First-principles data

DFT-PBEsol gives a CsScF4(100) slab (I-4m2) (slab thickness = 8.1 Å) a surface energy of -0.06 J/m2.
DFT-PBEsol gives a TaW(010) slab (Cmme) (slab thickness = 11.5 Å) a density of states within about 0.2 eV of the Fermi level of 0.782 states/eV per atom.